Computed values

With PBEsol, we obtain for the neutral point defect V_Ni in NiSn2 (space group Fm-3m) (simulation box of 24 atoms) (remark: doubtful) a density of states within about 0.4 eV of the Fermi level of 0.390 states/eV per atom.
With HSE06, we obtain for A15 trimolybdenum silicide (space group Pm-3n) a density of states within about 0.4 eV of the Fermi level of 0.397 states/eV per atom.